{"compound": "Ni3In", "space_group": "Pm-3m", "system": "no spin", "method": "PBEsol", "mean density of states in a window of roughly ±0.4 eV centred on EF [states/eV per atom]": 1.300, "ΔE relative to the ferromagnetic (FM) start [meV per Ni atom]": 4.93}
{"compound": "cubic MnIn12", "space_group": "Im-3", "method": "r2SCAN", "mean density of states in a window of roughly ±0.4 eV centred on EF [states/eV per atom]": 0.466, "spin polarisation in the vicinity of the Fermi level [%]": -15.86, "maximum spin magnetic moment on a single atom [Bohr magnetons]": 4.075}
{"compound": "tetragonal TiSnPt10P2", "space_group": "I4/mmm", "method": "PBEsol", "mean density of states in a window of roughly ±0.4 eV centred on EF [states/eV per atom]": 0.526}
{"compound": "monoclinic CMn2", "space_group": "C2/m", "system": "90-degree spiral spin configuration", "method": "HSE06", "mean density of states in a window of roughly ±0.4 eV centred on EF [states/eV per atom]": 0.372, "maximum spin magnetic moment on a single atom [Bohr magnetons]": 2.581}
{"compound": "orthorhombic Ta6W5Ru", "space_group": "Immm", "method": "r2SCAN", "mean density of states in a window of roughly ±0.4 eV centred on EF [states/eV per atom]": 0.538}
{"compound": "orthorhombic WMoRuCo5", "space_group": "Amm2", "method": "PBEsol", "mean density of states in a window of roughly ±0.4 eV centred on EF [states/eV per atom]": 0.904}
{"compound": "tetragonal CoAuCu2In8", "space_group": "I4/mmm", "method": "r2SCAN", "mean density of states in a window of roughly ±0.4 eV centred on EF [states/eV per atom]": 0.454}
{"compound": "orthorhombic Zr2TiCo3Cu6", "space_group": "Fmmm", "system": "+1.6% (001) biaxial strain", "method": "optB86b-vdW", "mean density of states in a window of roughly ±0.4 eV centred on EF [states/eV per atom]": 0.379}
{"compound": "Ga5AlN3As3", "space_group": "P3m1", "system": "+2.4% biaxial strain in the (0001) plane", "method": "LAK", "mean density of states in a window of roughly ±0.4 eV centred on EF [states/eV per atom]": 0.079}
{"compound": "CoPt7", "space_group": "Fm-3m", "system": "no spin", "method": "HSE06", "mean density of states in a window of roughly ±0.4 eV centred on EF [states/eV per atom]": 1.308}
{"compound": "hexagonal TiMo2TaS8", "space_group": "P-6m2", "method": "TASK", "mean density of states in a window of roughly ±0.4 eV centred on EF [states/eV per atom]": 0.279}
{"compound": "sigma-Ta2Al", "system": "+2.4% (110) biaxial strain", "method": "PBEsol", "mean density of states in a window of roughly ±0.4 eV centred on EF [states/eV per atom]": 0.647, "total energy per atom referenced to zero strain [meV per atom]": 19.95, "average in-plane stress (σxx + σyy)/2 (tensile > 0) [GPa]": 7.681}
{"compound": "Ba3Cu6SiGe2", "space_group": "C2/m", "system": "+2.25% biaxial strain in the (001) plane", "method": "SOGGA11", "mean density of states in a window of roughly ±0.4 eV centred on EF [states/eV per atom]": 0.404}
{"compound": "orthorhombic FeCo2B", "space_group": "Pnma", "system": "+1% (100) biaxial strain", "method": "r2SCAN", "mean density of states in a window of roughly ±0.4 eV centred on EF [states/eV per atom]": 0.664, "spin polarisation in the vicinity of the Fermi level [%]": -58.80, "maximum spin magnetic moment on a single atom [Bohr magnetons]": 2.751}
{"compound": "trigonal Ge3Si2C", "space_group": "P3m1", "system": "pressure: 2 GPa", "method": "WC", "mean density of states in a window of roughly ±0.4 eV centred on EF [states/eV per atom]": 0.135}
{"compound": "orthorhombic MnFe4Pt3Ni4", "space_group": "Pmmm", "method": "HSE06", "remark": "doubtful: it relaxed to a cell whose proportions differ from the given one's by over 8%", "mean density of states in a window of roughly ±0.4 eV centred on EF [states/eV per atom]": 0.293, "spin polarisation in the vicinity of the Fermi level [%]": -41.71, "maximum spin magnetic moment on a single atom [Bohr magnetons]": 4.182}